DFT results

compound & symmetry & theory & colour CIELAB (L*) & colour CIELAB (a*) & colour CIELAB (b*) & colour CIELAB (C*) \\
\hline
AgHf$_{4}$Te$_{8}$ & F-43m, #216 & r²SCAN+rVV10 & 67 & 5 & 8 & 9 \\
Pd$_{7}$InBi$_{2}$Te$_{2}$ & I4/mmm, #139 & r2SCAN meta-GGA & 84 & 0.00 & 6 & 6 \\
Nb$_{2}$ZnAl$_{3}$ & P6$_{3}$/mmc, #194 & r2SCAN meta-GGA & 77 & 1 & 1 & 2 \\
ZrCuAs$_{2}$ & P4/nmm, #129 & r2SCAN meta-GGA & 78 & 1 & 7 & 7 \\
La3MgRh & C2/m & r2SCAN meta-GGA & 80 & 1 & 5 & 5 \\
PdTi6N4 & Cmcm & r2SCAN meta-GGA & 78 & 1 & 3 & 4 \\
Y$_{2}$PtCu$_{3}$Ga$_{4}$ & P-4m2, #115 & r2SCAN meta-GGA & 80 & 7 & 12 & 14 \\
La$_{2}$NiPdN & P4/mmm, #123 & r2SCAN meta-GGA & 76 & -1 & 5 & 6 \\
LaCu2Al4Si & Pmm2 & r2SCAN meta-GGA & 80 & -1 & -2 & 3 \\
Mn4ZnSiC2 & P-6m2 & r2SCAN meta-GGA & 79 & -3 & 6 & 6 \\
LaRu2Ga3 & Cmcm & r2SCAN meta-GGA & 76 & 3 & 7 & 8 \\
Ca$_{3}$Cu$_{2}$Ga$_{9}$ & Immm, #71 & r2SCAN meta-GGA & 83 & 1 & 1 & 1 \\
Zr$_{6}$P$_{5}$ & C2/m, #12 & r2SCAN meta-GGA & 79 & 0.00 & 12 & 12 \\
Pd$_{8}$Sb$_{2}$Te & C2/m, #12 & r2SCAN meta-GGA & 75 & 3 & 5 & 6 \\
Gd$_{2}$VZnAs$_{2}$O$_{2}$ & P-4m2, #115 & r2SCAN meta-GGA & 58 & 1 & -8 & 8 \\
MgRhSb & Pnma, #62 & r2SCAN meta-GGA & 71 & -2 & 1 & 2 \\
V$_{3}$SiC & Pnma, #62 & r2SCAN meta-GGA & 78 & 0.00 & 4 & 4 \\
Ba$_{4}$SrGa$_{5}$Sn & P-6m2, #187 & r2SCAN meta-GGA & 77 & 1 & 3 & 3 \\
SrLaMg$_{2}$ & Fm-3m, #225 & r2SCAN meta-GGA & 82 & -7 & 17 & 18 \\
Zr$_{3}$Cu$_{2}$AuAl$_{3}$ & P-62m, #189 & r2SCAN meta-GGA & 78 & 1 & 1 & 2 \\
BaNi$_{2}$P$_{2}$ & I4/mmm, #139 & r2SCAN meta-GGA & 62 & 6 & -1 & 6 \\
PbSnSe$_{2}$ & P4/mmm, #123 & r²SCAN+rVV10 & 80 & -1 & -5 & 5 \\
SnAs$_{3}$ & Pmm2, #25 & r2SCAN meta-GGA & 84 & 4 & 0.00 & 4 \\
VRuRhZn & F-43m, #216 & r2SCAN meta-GGA & 85 & 0.00 & -4 & 4 \\